When InScO<sub>3</sub> (P3m1) ((11-20) biaxial strain, ε = +2.4%) is calculated with PBEsol, the E<sub>strain</sub> is 7.807 meV/atom and the average in-plane stress (tensile positive) is 4.567 GPa.
When a sheet of InSe (+1.2% biaxial strain in its plane) is calculated with SevenNet-0 (machine-learned potential), the E<sub>strain</sub> is 1.756 meV/atom and the mean in-plane stress (σ<sub>xx</sub> + σ<sub>yy</sub>)/2 (negative in compression) is 0.657 N/m.
When Fe<sub>12</sub>Pt<sub>3</sub>Pd (I4/mmm) (+1% strain applied along the [001] axis) is calculated with MACE-MPA-0 (machine-learned potential), the E<sub>strain</sub> is 0.199 meV/atom and the applied uniaxial stress (σ > 0 for tension) is 0.527 GPa.
When Ge3Si (R3m) (+2.4% shear strain between [0001] and [11-20]) is calculated with PBE, the E<sub>strain</sub> is 1.920 meV/atom and the shear component of the stress tensor is 1.114 GPa.